Calculated properties

[r²SCAN] amorphous phase of InGaZnO4 (3 K/ps quench), nearest metal to an H on metal at an O vacancy holding one H (charge +1) (remark: such values missed their lab check, which had only other elements; a learned potential made the glass; some sites include a lasting rearrangement of the glass): mean magnitude of the ¹¹⁵In quadrupolar coupling constant C_Q over 5 sites where that atom is In = 225 MHz, lower end of the range of ¹¹⁵In C_Q magnitudes at 5 indium sites = 166 MHz, ¹¹⁵In quadrupole coupling e²qQ/h (C_Q), largest magnitude among 5 sites occupied by In = 346 MHz, SD (1σ) of abs(C_Q) for ¹¹⁵In over 5 In sites = 72 MHz